First-principles data

We ran rev-vdW-DF2 on Zn(Me-amd)(C2H5)(ads) → Zn(Me-amd)(ads) + C2H5(ads) on Ni(111) (Me-amd: N,N'-dimethylacetamidinate) (remark: this method puts whole depositions too far uphill) and found that its reaction energy E_rxn, non-interacting separate adsorbates is 0.11 eV.